crystal	system	theory	remark	relative energy vs. 0.667 rutile TiO2 + 0.333 rutile SnO2 [meV per formula unit]
rutile TiO2/SnO2 (100) superlattice	2 and 1 cation planes in turn, stress-free	r2SCAN+rVV10	not checked against measurements; the rutile cell can't hold a distortion that may lower it	54.1